Calculated properties

compound	symmetry	method	result
TbCu4In	F-43m	r2SCAN	bulk modulus B 116 GPa
CrRuTaV	P4mm	r2SCAN	free-carrier plasma frequency 3.81 eV; rms electron group velocity at E_F 4.92 ×10⁵ m/s; interconnect figure of merit ρλ 18.6 ×10⁻¹⁶ Ω m²; min. plasma freq. 3.53 eV; ω_p,max 3.94 eV; resistivity × MFP along the best axis 18.2 ×10⁻¹⁶ Ω m²
CeCs2LaSe4	P-3m1	HSE06	computed E_g^dir 2.97 eV
As2AuO7Sc	C2	r2SCAN	⟨V_Bader⟩(Au) 22.0 Å^3; ⟨V_Bader⟩(Sc) 8.6 Å^3; ⟨V_Bader⟩(As) 7.5 Å^3; ⟨V_Bader⟩(O) 14.4 Å^3